Crystal, Symmetry, Case, Theory, Result
HgMnTeO6, "P-31c, No. 163", -, HSE06, theoretical min. direct gap 3.13 eV
Ge5As2Te8, P-3m1, -, HSE06, theoretical min. direct gap 0.36 eV
Cs4Li2MgHfAs4, "I-42m, No. 121", -, HSE06, theoretical min. direct gap 2.06 eV; theoretical fundamental gap including spin–orbit effects 1.62 eV
AcOCl, P4/nmm, -, HSE06, theoretical min. direct gap 5.82 eV; theoretical fundamental gap including spin–orbit effects 5.71 eV
Ba2Ti3O8, "Pba2, No. 32", NSP calculation, r²SCAN+U, theoretical min. direct gap 4.30 eV
ZnMo2O7, "P21/c, No. 14", -, HSE06, theoretical min. direct gap 4.97 eV
Na2SbOF5, "Pca21, No. 29", -, r²SCAN+rVV10, theoretical min. direct gap 3.31 eV
Rb4GeO3(O2), "P-1, No. 2", -, HSE06, theoretical min. direct gap 3.98 eV; theoretical fundamental gap including spin–orbit effects 3.95 eV; calculated density 3.93 g/cm^3; energy relative to the most stable decomposition products 58 meV per atom
AgPaO3, "R-3c, No. 167", -, r2SCAN, theoretical min. direct gap 2.86 eV
SrSnAs2, C2/c, -, r²SCANh, theoretical min. direct gap 1.43 eV; calculated density 4.98 g/cm^3; energy relative to the most stable decomposition products 42 meV per atom
Si4C4F, "P-3m1, No. 164", -, HSE06, theoretical min. direct gap 3.22 eV
SrTa2O4, "Pbcm, No. 57", -, HSE06, theoretical min. direct gap 2.11 eV; theoretical fundamental gap including spin–orbit effects 1.77 eV; calculated density 9.19 g/cm^3; energy relative to the most stable decomposition products 66 meV per atom
Li6LaYAs4, "P-3m1, No. 164", -, HSE06, theoretical min. direct gap 1.47 eV; theoretical fundamental gap including spin–orbit effects 0.62 eV
ordered In0.5Al0.5Cl2, "Pnma, No. 62", -, HSEsol, theoretical min. direct gap 4.81 eV; theoretical fundamental gap including spin–orbit effects 4.72 eV; calculated density 2.69 g/cm^3; energy relative to the most stable decomposition products 5 meV per atom
Bi2In3O4F7, "Aem2, No. 39", -, HSE06, theoretical min. direct gap 3.69 eV
GeSiH2Cl2, "Pmmn, No. 59", -, HSE06, theoretical min. direct gap 3.56 eV; theoretical fundamental gap including spin–orbit effects 3.56 eV